{"compound": "AlInS3", "space_group": "R32", "method": "MACE-MPA-0+D3(BJ) (machine-learned potential)", "isotropic shear modulus μ (Hill approximation) [GPa]": 32.39, "Young's modulus E in the Hill approximation [GPa]": 87.05, "elastic stiffness constant C11 [GPa]": 142.9, "elastic stiffness constant C12 [GPa]": 78.00, "elastic stiffness constant C13 [GPa]": 61.70, "elastic stiffness constant C33 [GPa]": 146.8}
{"compound": "ordered Sc0.5Al0.5N", "space_group": "R-3m", "method": "GGA-PBEsol", "isotropic shear modulus μ (Hill approximation) [GPa]": 167.1, "Young's modulus E in the Hill approximation [GPa]": 404.0, "elastic stiffness constant C11 [GPa]": 470.0, "elastic stiffness constant C12 [GPa]": 127.6, "elastic stiffness constant C13 [GPa]": 91.07}
{"compound": "I2N2NaSc", "space_group": "P4/mbm", "method": "PET-OMat-S (machine-learned potential)", "isotropic shear modulus μ (Hill approximation) [GPa]": 11.59, "Young's modulus E in the Hill approximation [GPa]": 30.49}
{"compound": "ordered Ba0.5Sr0.5Al4", "space_group": "C2/m", "method": "PET-OMAD-S (machine-learned potential)", "isotropic shear modulus μ (Hill approximation) [GPa]": 20.66, "Young's modulus E in the Hill approximation [GPa]": 54.58, "Poisson's ratio (Voigt–Reuss–Hill average)": 0.321, "longitudinal wave speed cL in a polycrystal [km/s]": 4.889, "polycrystalline transverse sound velocity [km/s]": 2.512, "θD from elastic constants [K]": 297.3}
{"compound": "wurtzite cadmium telluride", "space_group": "P63mc", "method": "GGA-PBE", "isotropic shear modulus μ (Hill approximation) [GPa]": 12.93, "Young's modulus E in the Hill approximation [GPa]": 34.53, "elastic stiffness constant C11 [GPa]": 53.15, "elastic stiffness constant C12 [GPa]": 28.25, "elastic stiffness constant C13 [GPa]": 22.46, "measured": "CdTe (F-43m): shear modulus = 14.2 GPa; CdTe (zincblende, F-43m): Young's modulus = 37 GPa"}
{"compound": "N4Nb2TaV", "space_group": "R3m", "method": "PET-OMat-S (machine-learned potential)", "isotropic shear modulus μ (Hill approximation) [GPa]": 80.00, "Young's modulus E in the Hill approximation [GPa]": 217.3, "elastic stiffness constant C11 [GPa]": 344.9, "elastic stiffness constant C12 [GPa]": 220.2, "elastic stiffness constant C13 [GPa]": 205.3, "elastic stiffness constant C33 [GPa]": 345.5}
{"compound": "In5AlP6", "space_group": "P-4m2", "method": "PET-MAD-S 1.6 (machine-learned potential)", "isotropic shear modulus μ (Hill approximation) [GPa]": 32.48, "Young's modulus E in the Hill approximation [GPa]": 83.84, "elastic stiffness constant C11 [GPa]": 117.1, "elastic stiffness constant C12 [GPa]": 29.78, "elastic stiffness constant C13 [GPa]": 52.97, "elastic stiffness constant C33 [GPa]": 94.54}
{"compound": "ordered Ta0.5Nb0.5P", "space_group": "P-6", "method": "PET-MAD-S 1.6 (machine-learned potential)", "isotropic shear modulus μ (Hill approximation) [GPa]": 50.68, "Young's modulus E in the Hill approximation [GPa]": 135.5, "elastic stiffness constant C11 [GPa]": 175.1, "elastic stiffness constant C12 [GPa]": 124.6, "elastic stiffness constant C13 [GPa]": 100.7, "elastic stiffness constant C33 [GPa]": 251.9}